{"compound": "Ti4S4Te3Se", "system": "2D sheet", "method": "PBEsol", "remark": "doubtful: the cell and its end members may not have kept one structure", "mixing enthalpy ΔH_mix with respect to TiSSe and TiSTe in the same 2D structure [meV per atom]": -1.786}